Task: estimate the a collision-limit estimate on CCSD(T)//PBE0-D3(BJ) with Lindemann falloff result for the gas-phase reaction TiBr4 → TiBr3 + Br (remark: not checked against measurements).
Answer: common logarithm of an upper bound to k in s⁻¹ at 300 °C, N2 bath gas at 100 Pa -12.6

Q: What does a collision-limit estimate on CCSD(T)//PBE0-D3(BJ) with Lindemann falloff give for the gas-phase reaction Al(C2H5)2(CH3) → Al(C2H5)2 + CH3 (remark: not checked against measurements)?
A: The common logarithm of an upper bound to k in s⁻¹ at 300 °C, N2 bath gas at 100 Pa is -13.6.